Compound; Space group; System; Functional; Remark; Result; expt.
Cu2 O2 Sn1; C2/c, No. 15; -; WC; -; calculated band gap 0.52 eV; -
In1 Na1 S2; P3m1, No. 156; -; SOGGA; -; energy of formation -0.81 eV per atom; -
Hf₂CSn MAX phase; -; [11̄00]–[0001] shear strain: +2.25%; r²SCAN; -; "mean distance to the nearest neighbour 2.459 Å; shortest distance from Hf to its first shell of neighbours 2.271 Å; longest distance from Hf to its first shell of neighbours 2.290 Å"; -
Cd4 Se5 Sn1; I4̄, No. 82; (001) in-plane biaxial strain of +1%; GGA-PBEsol; without LO-TO splitting; top optical phonon 180 cm⁻¹; -
Cd2 S3 Se2 Zn3; R3m, No. 160; -; GGA-PBEsol; -; volume 22.5 Å³ per atom; -
Ni4 Sc1 Ti1; F4̄3m, No. 216; -; MS1; -; volume 12.8 Å³ per atom; -
Ag1 Ni5; P4/mmm, No. 123; -; EAM (force field); -; volume 12.1 Å³ per atom; -
Mo2 Se3 Te1; P6̄m2, No. 187; -; rVV10; -; bulk modulus 47 GPa; -
In1 S6 Sb2 Sc1; R3m, No. 160; (0001) in-plane biaxial strain of +3%; HSE; -; calculated band gap 1.08 eV; -
Hf1 Pd1 Sc2; P4/mmm, No. 123; -; r²SCAN; -; volume 20.4 Å³ per atom; -
Ni1 Ru1 Ta2; P4/mmm, No. 123; -; BEEF-vdW; -; "density of states within about 0.2 eV of the Fermi level 0.896 states/eV per atom; mean Fermi velocity 4.599 10⁵ m/s"; -
Fe1 Mn2 Pt1; P4/mmm, No. 123; -; PET-OMat-S (machine-learned potential); -; volume 12.9 Å³ per atom; -
Mg1 O4 Sr1; C2, No. 5; -; GGA-PBEsol; -; calculated band gap 2.86 eV; -
A15 Nb₃Rh; -; uniaxial strain ε = -1% along [110]; HSE; -; "density of states within about 0.2 eV of the Fermi level 0.390 states/eV per atom; energy relative to the unstrained cell 1.238 meV/atom; uniaxial stress, positive in tension -2.405 GPa"; -
Si3 Sn1; R3̄m, No. 166; (0001) in-plane biaxial strain of -1.5%; GGA-PBEsol; without LO-TO splitting; top optical phonon 478 cm⁻¹; -
YTiAu2Ge2; P3m1; -; GGA-PBEsol; -; "elastic constant C33 118.0 GPa; elastic constant C44 48.78 GPa; largest spin moment on one atom 0.730 μB; Poisson's ratio (Hill average) 0.323; longitudinal speed of sound in a polycrystal 4.123 km/s; transverse speed of sound in a polycrystal 2.109 km/s"; -
Ag2 Ba1 S4 Sn1; I222, No. 23; uniaxial strain ε = -3.6% along [010]; evGW@r2SCAN; -; calculated band gap 1.72 eV; unstrained Ag2 Ba1 S4 Sn1 (orthorhombic, I222): band gap = 1.88 eV (single crystal)
B2 Ge1 Mg1 N4; I4̄2m, No. 121; uniaxial [100] strain of +2.4%, laterally clamped; r²SCAN; -; "lowest optical phonon at the zone centre (negative if imaginary) 316.7 cm⁻¹; mean electronic relative permittivity 5.058; long-wavelength refractive index (mean over directions) 2.249"; -
Cr1 Hf2 N6 Ti1 Zr2; C2, No. 5; -; r²SCAN; not the ground state; volume 11.1 Å³ per atom; -
Ag1 In3 La2; P3m1, No. 156; at 1.5 gigapascals; r²SCAN; -; calculated band gap 0.00 eV; -
2H-AlP; -; -; WC; -; calculated band gap 1.87 eV; AlP (F-43m): band gap = 2.5 eV (300 K)
Cd2 Mg1 Se2 Te1; Imm2, No. 44; -; HSE; -; lowest optical phonon at the zone centre (negative if imaginary) 45.89 cm⁻¹; -
Cd8 S6 Se1 Te1; R3m, No. 160; -; PET-OMAD-S (machine-learned potential); -; lowest optical phonon at the zone centre (negative if imaginary) 17.76 cm⁻¹; -
hexagonal BaCl₂; -; -; DFT-LDA; -; calculated band gap 4.30 eV; -
C3 Ge1 Sn1 V3; Amm2, No. 38; -; HISS; -; density of states within about 0.2 eV of the Fermi level 0.271 states/eV per atom; -
Ge1 Hf1 O4; I4₁/amd, No. 141; -; PET-OMat-S (machine-learned potential); -; "elastic constant C44 87.41 GPa; Poisson's ratio (Hill average) 0.311; longitudinal speed of sound in a polycrystal 6.561 km/s; transverse speed of sound in a polycrystal 3.435 km/s; elastic Debye temperature 502.0 K"; -
Fe1 Mn2 Ti3; P4/mmm, No. 123; -; r²SCAN; doubtful; volume 13.7 Å³ per atom; -
Al1 As3 Ga2 In1 Sb1; Cm, No. 8; -; HSE; -; mean electron mass 0.07 electron masses; -
tetragonal PtS; -; (100) in-plane biaxial strain of -4.5%; MS-PBEl; -; calculated smallest direct gap 0.657 eV; unstrained PtS (tetragonal, B17, P42/mmc): optical gap = 0.8 eV (polycrystal)
Al2 Au1 Pt3 Y2; P3m1, No. 156; -; PET-OMat-S (machine-learned potential); without LO-TO splitting; top optical phonon 283 cm⁻¹; -
K2PtSe2; Cmc21; -; SevenNet-0 (machine-learned potential); -; energy of formation -0.91 eV per atom; -
Ba1 Cd1 O3 Zn1; Imm2, No. 44; -; HSE; -; calculated band gap 2.27 eV; -